First-principles data

DFT (LDA) predicts that ordered Mg$_{0.4}$Cd$_{0.2}$Hg$_{0.4}$Te in I-4m2 ((110) plane strained biaxially by -3%) has a hole mass (harmonic mean over directions) of 0.136 m_e, an energy relative to the unstrained cell of 7.825 meV/atom and a mean in-plane stress, positive in tension of -1.276 GPa. DFT (PBEsol) predicts that InAlO$_{3}$ in R-3c has a hole mass (harmonic mean over directions) of 1.738 m_e. SCAN predicts that ordered Mg$_{0.5}$Zn$_{0.5}$O in Pmn2$_{1}$ ((001) plane strained biaxially by +2%) has a hole mass (harmonic mean over directions) of 0.927 m_e. PBEsol+D3(BJ) predicts that a sheet of Sn3GeS8 (+3% uniaxial strain along a shortest lattice vector) has a hole mass (harmonic mean over directions) of 0.545 m_e, an energy relative to the unstrained cell of 7.156 meV/atom and a uniaxial stress, positive in tension of 2.024 N/m. PBE+D3(BJ) gives InGaZnO$_{4}$ (IGZO) in R3m (under uniaxial strain of -2% in the [11-20] direction) a hole mass (harmonic mean over directions) of 1.086 m_e. DFT (PBE) predicts that HfZr$_{2}$SiO$_{8}$ in I-4 (at a pressure of 10 GPa) has a hole mass (harmonic mean over directions) of 2.051 m_e. DFT (PBE) gives Mg$_{5}$ZnO$_{6}$ in C2/m (sheared by +1.5% between the [001] and [010] axes) a hole mass (harmonic mean over directions) of 1.703 m_e. DFT (PBEsol) gives calcite-type gallium borate ((0001) plane strained biaxially by +2.4%) (remark: doubtful) a hole mass (harmonic mean over directions) of 1.459 m_e. DFT (r2SCAN) predicts that antifluorite magnesium germanide (at a pressure of 1.5 GPa) has a hole mass (harmonic mean over directions) of 0.210 m_e and a melting point of 1514 K. Experimentally, Mg2Ge (CaF2 type, Fm-3m) at ambient pressure has a hole mass of 0.31 m_e (single value for the two degenerate upper valence bands). Experimentally, Mg2Ge (cubic, Fm-3m) at ambient pressure has a melting point of 1115 °C. PBE+D3(BJ) predicts that ordered In$_{0.5}$Ga$_{0.5}$Se$_{0.5}$S$_{0.5}$ in P3m1 (at a pressure of 1 GPa) has a hole mass (harmonic mean over directions) of 0.203 m_e. DFT (LDA) predicts that ordered W$_{0.5}$Mo$_{0.5}$S$_{0.5}$Se$_{1.5}$ in P3m1 has a hole mass (harmonic mean over directions) of 0.926 m_e. mBJ predicts that B$_{2}$S$_{2}$Te in I4$_{1}$md (at a pressure of 3 GPa) has a hole mass (harmonic mean over directions) of 0.911 m_e. revPBE gives InGa5N6 in Cm a hole mass (harmonic mean over directions) of 0.421 m_e. DFT (PBE) gives rock-salt strontium selenide in Fm-3m a hole mass (harmonic mean over directions) of 0.433 m_e. rev-vdW-DF2 gives MgPb$_{3}$O$_{4}$ in I4mm (remark: doubtful) a hole mass (harmonic mean over directions) of 3.165 m_e. PW91 predicts that Li$_{2}$TaSbO$_{6}$ in R3 (remark: doubtful) has a hole mass (harmonic mean over directions) of 2.213 m_e.